Computed values

[PET-OMat-S (machine-learned potential)] YScInN3 (Pmmn), (010) surface, 7.1 Å film: surface energy σ = 0.85 J/m2